crystal & space group & theory & percent change of axes for 1 percent of volume (a) & percent change of axes for 1 percent of volume (c) \\
\hline
Ca$_3$ZnO$_4$ & #123 & r2SCAN & 0.35 & 0.30 \\